DFT results

We ran PBE0-D3(BJ) on r2SCAN+rVV10 geometries on the reaction Si-O + H2O → Si-OH + H-O of one molecule with one Si-O bond in SiOCN (amorphous, 11 at% H, model formula Si$_{40}$O$_{40}$N$_{18}$C$_{10}$H$_{14}$) (Si–O scission at a site chosen as representative, 1.63 Å bond, target Si bound to 2 O, 1 N and 1 C, leaving-group O shared by 2 Si with a bridging angle of 126°) (remark: not checked against measurements; the glass is a bond-switching model) and found that its energy of the molecular precursor state relative to the gas-phase molecule plus the empty glass is -0.74 eV.
We ran PBE0-D3(BJ) on r2SCAN+rVV10 geometries on the reaction Si-Si + HCl → Si-Cl + H-Si of one molecule with one Si-Si bond in Si$_{40}$C$_{44}$H$_{60}$ model of a-SiC:H at 42 at% H (at one 2.49 Å bond picked for a low product, with the attacked Si bonded to 1 H, 2 C and 1 Si, and the leaving Si to 3 C and 1 Si at angles of 98°, 107° and 135° to the bond) (remark: not checked against measurements; the glass is a bond-switching model) and found that its energy of the molecular precursor state relative to the gas-phase molecule plus the empty glass is 0.22 eV.
When the reaction Si-C + HCl → Si-Cl + H-C of one molecule with one Si-C bond in hydrogenated amorphous silicon carbonitride (SiCN:H) with 39% H (modelled as Si36N22C28H54) (at one 1.85 Å bond picked as typical, with the attacked Si bonded to 1 H, 1 N and 2 C, and the leaving C to 1 H and 3 Si at angles of 106°, 110° and 116° to the bond) is calculated with rev-vdW-DF2 on r2SCAN+rVV10 geometries (remark: not checked against measurements; the glass is a bond-switching model), the energy of the molecular precursor state relative to the gas-phase molecule plus the empty glass is -0.17 eV.
When the reaction Si-N + H2O → Si-OH + H-N of one molecule with one Si-N bond in amorphous-phase Si$_{2}$N$_{2}$O (one representative bond, length 1.75 Å, reacting Si center with 1 O and 3 N neighbors, departing N with 3 Si at 87° and 134° relative to the bond) is calculated with rev-vdW-DF2 on r2SCAN+rVV10 geometries (remark: not checked against measurements; a learned potential made the glass; other bonds change too), the energy of the molecular precursor state relative to the gas-phase molecule plus the empty glass is 0.28 eV.
We ran PBE0-D3(BJ) on r2SCAN+rVV10 geometries on the reaction Si-CH3 + HCl → Si-Cl + CH4 of one molecule with one Si-CH3 bond in porous organosilica glass (SiCOH) with Me/Si = 2/3 (simulation cell: Si$_{27}$C$_{18}$O$_{45}$H$_{54}$) (at one 1.84 Å bond picked for a low transition state, with the attacked Si bonded to O at 1.62, O at 1.62, O at 1.63 and C at 1.84 Å, and the leaving C to 3 H and 1 Si at angles of 111°, 111° and 112° to the bond) (remark: not checked against measurements; the glass is a bond-switching model) and found that its energy of the molecular precursor state relative to the gas-phase molecule plus the empty glass is -0.39 eV.
We ran r2SCAN on r2SCAN+rVV10 geometries on the reaction B-O + H2O → B-OH + H-O of one molecule with one B-O bond in B- and P-doped silica glass with B:P:Si = 3:2:14 (simulated as Si$_{28}$B$_{6}$P$_{4}$O$_{75}$) (B–O scission at a site chosen as representative, 1.35 Å bond, target B bound to 3 O, leaving-group O shared by 1 B and 1 Si with a bridging angle of 142°) (remark: not checked against measurements; the glass is a bond-switching model) and found that its energy of the molecular precursor state relative to the gas-phase molecule plus the empty glass is -0.38 eV.
We ran rev-vdW-DF2 on r2SCAN+rVV10 geometries on the reaction Si-N + H2O → Si-OH + H-N of one molecule with one Si-N bond in hydrogenated amorphous silicon nitride (SiN:H) with 20% H (modelled as Si44N62H26) (at one 1.8 Å bond picked as typical, with the attacked Si bonded to 4 N, and the leaving N to 3 Si at angles of 113° and 140° to the bond) (remark: not checked against measurements; the glass is a bond-switching model; includes a lasting rearrangement of the glass) and found that its energy of the molecular precursor state relative to the gas-phase molecule plus the empty glass is -0.23 eV.
We ran rev-vdW-DF2 on r2SCAN+rVV10 geometries on the reaction Si-O + H2O → Si-OH + H-O of one molecule with one Si-O bond in amorphous Hf2Si2O5N2 (at one 1.62 Å bond picked for a low transition state and for a low product, with the attacked Si bonded to 3 O and 1 N, and the leaving O to 2 Si at an angle of 132° to the bond) (remark: not checked against measurements; a learned potential made the glass; other bonds change too; the search is unsure in glasses with a metal; includes a lasting rearrangement of the glass) and found that its energy of the molecular precursor state relative to the gas-phase molecule plus the empty glass is -1.15 eV.
We ran r2SCAN on r2SCAN+rVV10 geometries on the reaction Si-O + H2 → Si-H + H-O of one molecule with one Si-O bond in amorphous-phase HfSiO$_{4}$ (for cleavage of one typical Si–O bond of length 1.65 Å, Si center bound to 4 O, departing O bound to 1 Si and 2 Hf, angles at O of 95° and 127° to the bond) (remark: not checked against measurements; a learned potential made the glass; the search is unsure in glasses with a metal) and found that its energy of the molecular precursor state relative to the gas-phase molecule plus the empty glass is 0.03 eV.
When the reaction Si-CH3 + NH3 → Si-NH2 + CH4 of one molecule with one Si-CH3 bond in organosilicate glass (SiCOH) with CH3/Si = 1/3 (Si$_{30}$C$_{10}$O$_{55}$H$_{30}$ model) (representative scissile bond of 1.83 Å, attacked Si center bearing 3 O and 1 C, departing C bearing 3 H and 1 Si, angled 108°, 112° and 113° from that bond) is calculated with r2SCAN+rVV10 (remark: not checked against measurements; the glass is a bond-switching model), the energy of the molecular precursor state relative to the gas-phase molecule plus the empty glass is -0.29 eV.
When the reaction Si-C + H2O → Si-OH + H-C of one molecule with one Si-C bond in hydrogenated amorphous silicon carbonitride (SiCN:H) with 21% H (modelled as Si46N32C26H28) (at one 2.08 Å bond picked as typical, with the attacked Si bonded to 1 H, 1 N and 2 C, and the leaving C to 1 H and 3 Si at angles of 93°, 120° and 138° to the bond) is calculated with r2SCAN+rVV10 (remark: not checked against measurements; the glass is a bond-switching model; this glass's gap and easiest reactions may be those of defects), the energy of the molecular precursor state relative to the gas-phase molecule plus the empty glass is 0.17 eV.
When the reaction Si-O + HF → Si-F + H-O of one molecule with one Si-O bond in amorphous-phase SiO$_{2}$ (one representative site, d(Si–O) = 1.63 Å, ∠Si–O–Si = 128°, attacked Si bound to 4 O, leaving O to 2 Si) is calculated with r2SCAN+rVV10 (remark: not checked against measurements; a learned potential made the glass), the energy of the molecular precursor state relative to the gas-phase molecule plus the empty glass is -0.45 eV.
We ran r2SCAN+rVV10 on the reaction B-N + NH3 → B-NH2 + H-N of one molecule with one B-N bond in sp²-hybridized amorphous BN (representative scissile bond of 1.47 Å, attacked B center 3-fold coordinated by N, departing N 3-fold by B, angled 110° and 122° from that bond) (remark: not checked against measurements; the glass is a bond-switching model; other bonds change too) and found that its energy of the molecular precursor state relative to the gas-phase molecule plus the empty glass is -0.86 eV.
We ran rev-vdW-DF2 on r2SCAN+rVV10 geometries on the reaction Hf-O + H2 → Hf-H + H-O of one molecule with one Hf-O bond in amorphous-phase HfO$_{2}$ (one bond selected for low E$_{product}$, r = 1.91 Å, θ(Hf–O–Hf) = 140°, nearest neighbors of attacked Hf: 6 O, of leaving O: 2 Hf) (remark: not checked against measurements; a learned potential made the glass; other bonds change too; the search is unsure in glasses with a metal) and found that its energy of the molecular precursor state relative to the gas-phase molecule plus the empty glass is 0.90 eV.
When the reaction P-O + HCl → P-Cl + H-O of one molecule with one P-O bond in P-doped silica glass (PSG, atomic P/Si = 1/8, Si$_{32}$P$_{4}$O$_{74}$ supercell) (one 1.58 Å bond screened for low product energy, nearest neighbours 4 O for the attacked P and 1 P plus 1 Si for the leaving O, whose bond angle is 143°) is calculated with r2SCAN on r2SCAN+rVV10 geometries (remark: not checked against measurements; the glass is a bond-switching model), the energy of the molecular precursor state relative to the gas-phase molecule plus the empty glass is 0.13 eV.
We ran r2SCAN on r2SCAN+rVV10 geometries on the reaction Si-O + H2 → Si-H + H-O of one molecule with one Si-O bond in Si$_{22}$C$_{22}$O$_{33}$H$_{66}$ model of organosilicate glass (SiCOH) with a methyl-to-silicon ratio of 1 (a single 1.64 Å bond, picked for its low TS energy, between the attacked Si (bound to 2 O, 2 C) and the leaving O (bound to 2 Si, bond angle 137°)) (remark: not checked against measurements; the glass is a bond-switching model) and found that its energy of the molecular precursor state relative to the gas-phase molecule plus the empty glass is 0.08 eV.
When the reaction Si-O + H2O → Si-OH + H-O of one molecule with one Si-O bond in glassy SiO_x at x = 1.5 (Si$_{44}$O$_{66}$ structural model) (one representative site, d(Si–O) = 1.6 Å, ∠Si–O–Si = 156°, attacked Si bound to 4 O, leaving O to 2 Si) is calculated with r2SCAN on r2SCAN+rVV10 geometries (remark: not checked against measurements; the glass is a bond-switching model), the energy of the molecular precursor state relative to the gas-phase molecule plus the empty glass is 0.21 eV.
We ran PBE0-D3(BJ) on r2SCAN+rVV10 geometries on the reaction Si-O + H2O → Si-OH + H-O of one molecule with one Si-O bond in amorphous-phase Si$_{4}$O$_{5}$N$_{2}$ (one 1.67 Å bond chosen for a low-energy final state, first coordination shell 3 O + 1 N around the attacked Si and 2 Si around the leaving O, whose bond angle is 91°) (remark: not checked against measurements; a learned potential made the glass) and found that its energy of the molecular precursor state relative to the gas-phase molecule plus the empty glass is -0.59 eV.
When the reaction S-S + HF → S-F + H-S of one molecule with one S-S bond in amorphous-phase GeS$_{2}$ (at one 2.05 Å bond picked for a low transition state and as typical, with the attacked S bonded to 1 S and 1 Ge, and the leaving S to 1 S and 1 Ge at an angle of 100° to the bond) is calculated with PBE0-D3(BJ) on r2SCAN+rVV10 geometries (remark: not checked against measurements; a learned potential made the glass), the energy of the molecular precursor state relative to the gas-phase molecule plus the empty glass is -0.29 eV.
When the reaction Si-C + H2 → Si-H + H-C of one molecule with one Si-C bond in SiBCN (amorphous, 8 at% H, model formula Si$_{28}$B$_{24}$N$_{54}$C$_{8}$H$_{10}$) (representative scissile bond of 1.9 Å, attacked Si center bearing 3 N and 1 C, departing C bearing 2 B and 2 Si, angled 99°, 107° and 119° from that bond) is calculated with r2SCAN+rVV10 (remark: not checked against measurements; the glass is a bond-switching model; this glass's gap and easiest reactions may be those of defects), the energy of the molecular precursor state relative to the gas-phase molecule plus the empty glass is -0.19 eV.
When the reaction Si-O + NH3 → Si-NH2 + H-O of one molecule with one Si-O bond in hydrogen-free a-SiOC containing 9 at.% carbon (Si$_{42}$C$_{10}$O$_{64}$ cell) (site selected as typical, Si–O distance 1.66 Å, first shell of 3 O and 1 C for the attacked Si and 2 Si for the leaving O, Si–O–Si = 129°) is calculated with r2SCAN on r2SCAN+rVV10 geometries (remark: not checked against measurements; the glass is a bond-switching model; other bonds change too), the energy of the molecular precursor state relative to the gas-phase molecule plus the empty glass is -0.44 eV.
When the reaction Si-N + H2 → Si-H + H-N of one molecule with one Si-N bond in Si$_{52}$N$_{56}$H$_{16}$ supercell representing Si-rich amorphous SiN:H with 13 at% H (representative scissile bond of 1.75 Å, attacked Si center 4-fold coordinated by N, departing N 3-fold by Si, angled 125° and 127° from that bond) is calculated with PBE0-D3(BJ) on r2SCAN+rVV10 geometries (remark: not checked against measurements; the glass is a bond-switching model), the energy of the molecular precursor state relative to the gas-phase molecule plus the empty glass is -0.19 eV.
When the reaction In-O + H2O → In-OH + H-O of one molecule with one In-O bond in amorphous-phase In$_{2}$O$_{3}$ (for one 2.02 Å In–O bond chosen for its low-energy transition state, attacked In coordinated by 6 O, leaving O by 3 In, In–O–In angles 98° and 138° to that bond) is calculated with r2SCAN on r2SCAN+rVV10 geometries (remark: not checked against measurements; a learned potential made the glass; other bonds change too; the search is unsure in glasses with a metal), the energy of the molecular precursor state relative to the gas-phase molecule plus the empty glass is -0.14 eV.
When the reaction Si-O + H2O → Si-OH + H-O of one molecule with one Si-O bond in amorphous-phase Al$_{2}$SiO$_{5}$ (one representative site, d(Si–O) = 1.61 Å, ∠Si–O–Si = 144°, attacked Si bound to 4 O, leaving O to 2 Si) is calculated with r2SCAN on r2SCAN+rVV10 geometries (remark: not checked against measurements; a learned potential made the glass; other bonds change too; the search is unsure in glasses with a metal), the energy of the molecular precursor state relative to the gas-phase molecule plus the empty glass is -1.21 eV.